First-principles data

optB88-vdW//rev-vdW-DF2 run on CH3CH2I coadsorbed with EtCp on Ir(111) (EtCp preadsorbed at 1.9 nm⁻²), slab area 1.61 × 10⁻¹⁴ cm² per cell (remark: the same calculation in rev-vdW-DF2 missed its lab check on clean surfaces) finished: adsorption energy (negative if bound) = -1.02 eV
r2SCAN+rVV10 run on α-cristobalite SiO2(101) with a single-silanol density of 4.9 nm⁻², band of the bend of OH bonded to Si (2 modes per cell) at the reacting site before the step O-HfI3* + H2S → O-HfI2(SH)* + HI (earlier: HfI4 binds at O-H and loses I as HI), computational cell 1.6 nm² in area (remark: such values missed their lab check in r2SCAN+rVV10) finished: harmonic wavenumber (intensity-weighted mean) = 877 cm-1
HSE run on V_O + 2H defect close to the orthorhombic HfO2(100)/amorphous SiO2 interface, orthorhombic HfO2 side, distance to interface 1 = 0.7 Å (remark: one site in one model; the passivant doesn't stay bonded at the defect; its depth differs with its charge; this method missed its lab check) finished: transition level above valence band of orthorhombic HfO2 (+4/+2) = 2.50 eV
PBEsol ΔSCF on r2SCAN+rVV10 geometries run on adsorbate-free Mo (110) facet, C atom (bonded to H, 2 C and Ru, and to Mo of the surface; C-C 1.44 to 1.49 Å, C-Ru 2.18 Å, C-surface Mo 2.46 Å) of intact adsorbed (benzene)(1,3-cyclohexadiene)ruthenium, coverage 0.89 × 10¹⁴ cm⁻² (remark: its lab check passed, but had no case like this; partly dissociated, with a bond stretched by over 18%) finished: core-level C 1s binding energy (from the Fermi level, calibrated to one measured line) = 284.76 eV
GGA-PBEsol run on cluster of 4 Pd atoms on Ti(0001), lowest-energy geometry found, no chemical reaction with the support (remark: the same calculation in r2SCAN+rVV10 missed its lab check; a larger cell may hold a lower, longer shape; the program warned about an electronic state; the slab's magnetism may be an artefact) finished: binding energy per atom against isolated adatoms (positive if bound) = 0.03 eV, energy to detach one atom as an isolated adatom = 0.04 eV, energy per atom relative to the bulk metal = -1.02 eV, binding energy per atom against free atoms (positive if bound) = 5.47 eV, energy to split into adsorbed clusters of 2 and 2 atoms = 0.11 eV
r2SCAN ΔSCF on r2SCAN+rVV10 geometries run on bare TiN(100), O atom (bonded to C and Si) of intact adsorbed Si(OEt)4, coverage 0.86 per nm² (remark: its lab check passed, but had no case like this; the hole is probably overscreened in this small cell) finished: core-level O 1s binding energy (from the Fermi level, calibrated to one measured line) = 533.18 eV
GGA-PBEsol run on N-doped monoclinic Hf0.5Zr0.5O2 (P21/c) with N on 3.12% of anion sites and charge-compensating vacancies on 1.56% of O sites, coherent with the (111) plane of the polar phase at -2% biaxial strain, in its own most stable orientation, one SQS supercell (Hf16Zr16O61N2) (remark: not checked against measurements; the monoclinic phase is strongly distorted) finished: shortest edge of the pseudocubic cell = 5.048 Å, middle edge of the pseudocubic cell = 5.155 Å, longest edge of the pseudocubic cell = 5.342 Å
rev-vdW-DF2 run on SiH2N(CH3)2 adsorbed on the Si-terminated C54-TiSi2(111) surface precovered with 8.8 Si atoms/nm², slab area 1.36 × 10⁻¹⁴ cm² per cell finished: shortest bond from adsorbate Si to surface Si = 2.38 Å, C-N bond length within the adsorbate = 1.46 Å, N-Si bond length within the adsorbate = 1.72 Å, Si-H bond length within the adsorbate = 1.49 Å
DD-PBE0 on HSE06 geometries run on diamond-cubic Ge, Ga–vacancy pair (V_{Ge}–Ga_{Ge}), at the measured lattice, charge -2, spin 1/2, about Cs symmetry, nucleus: Ge with 3 Ge at 2.49 to 2.52 Å, with the most spin, mean of 2 alike (remark: probably depends on the cell's size; sensitive to the k-mesh; the isotropic part lacks core polarization) finished: isotropic ⁷³Ge hyperfine coupling a = -126 MHz, axial ⁷³Ge hyperfine coupling b (A∥ = a + 2b) = -5.43 MHz
RPBE run on diffusion of the pair of substitutional Cu and a vacancy on Si sites along the (112)[1-10] symmetric tilt grain boundary in C11b MoSi2 (remark: not checked against measurements) finished: migration barrier (along [1-10]) = 1.40 eV, migration barrier (along [11-1]) = 1.89 eV, migration barrier in the easiest direction minus the bulk's = 0.91 eV, migration barrier in the easiest direction minus the bulk's, plus the segregation energy = -0.98 eV
r2SCAN ΔSCF run on monoclinic HfO2(010) between W(110) electrodes, O atom (bonded to 4 Hf at 2.15 to 2.74 Å; 2.0 Å from the defect's centre; 3.9 Å into the monoclinic HfO2(010) from the electrode's outer plane) at an O vacancy (4.4 Å into the monoclinic HfO2(010) from the electrode's outer plane) in a stack (remark: atoms' shifts narrowly missed their lab check; one small model of the interface; a lower structure may be missing; the oxide's binding energies are probably too high) finished: core-level O 1s binding energy (from the Fermi level, calibrated to one measured line) = 531.36 eV
r2SCAN on HSE06 geometries run on wurtzite GaN [P63mc], Li–Li complex (Li_{i}–Li_{Ga}), charge +1, spin 1, about Cs symmetry, nucleus: N with 4 Ga at 1.93 to 1.95 Å, 2.98 Å from the atom with the most spin, mean of 2 alike finished: quadrupole coupling eQVzz/h of ¹⁴N = 0.40 MHz, net spin on the atom (in its Voronoi cell) = 0.062 electrons
r²SCAN run on IrO2 [P42/mnm], P trapped at a vacancy of Ir, P next to 6 O finished: shortest P-O distance = 1.77 Å, distance of P from the nearest ideal Ir site (a vacated one) = 0.00 Å
PBEsol on HSE06 geometries run on baddeleyite (ZrO2), Y–La complex (Y_{Zr}–La_{Zr}), charge -1, spin 1/2, about C1 symmetry, nucleus: Y with 7 O at 2.16 to 2.48 Å, part of the defect, 2.17 Å from the atom with the most spin (remark: this charge is never the stable one) finished: net spin on the atom (in its Voronoi cell) = -0.005 electrons
one-shot HSE06 on r2SCAN+rVV10 orbitals and geometries run on free-standing slab model of the anatase (I41/amd) TiO2 (101) surface containing 6 cation layers, p(2×1), clean surfaces, 2 Y on Ti sites plus 1 O vacancy per 39 Å², dopants one cation layer below the surface (remark: not checked against measurements; one-shot gaps come out too wide in this compound; the k-mesh can miss a band edge) finished: electron affinity (face near the dopants) = 3.66 eV, electron affinity (far face) = 4.13 eV, theoretical band gap (counting any surface states) = 4.27 eV
GGA-PBEsol run on single Ag adatom on Al(111) with both in-plane lattice constants reduced by 3% (remark: the same calculation in r2SCAN+rVV10 missed its lab check on metal adatoms) finished: adsorption energy from the free atom (negative if bound) = -2.337 eV